First-principles data

LaAgTa2O7 (No. 119) (uniaxial strain ∥ [110]: -1%) was studied in optB88-vdW, where its electron effective mass equals 0.51 mₑ.
1T-tin diselenide ((0001) biaxial strain, ε = -3%) was studied in rev-vdW-DF2 (remark: without LO-TO splitting), where its highest optical phonon frequency at Γ equals 244 cm⁻¹.